DFT results

hexagonal lanthanum oxide (space group No. 164), complex of fluorine replacing oxygen and a vacancy on the oxygen sublattice, charge -1, spin 1, on the O site with 6 La at a mean 2.73 Å and the O site with 4 La at a mean 2.39 Å, about Cs symmetry, nucleus: La with 6 O at 2.38 to 2.85 Å, 3.68 Å from the atom with the most spin by HSE06 hybrid DFT (remark: hardly checked against measurements for such a metal; the orbital term is left out, and may be large; the isotropic part lacks core polarization) → smallest-magnitude principal value of the HFC tensor A(¹³⁹La) -1.19 MHz, intermediate-magnitude principal value of the HFC tensor A(¹³⁹La) -10.3 MHz, eigenvalue of the ¹³⁹La hyperfine interaction tensor with the largest absolute value -13.0 MHz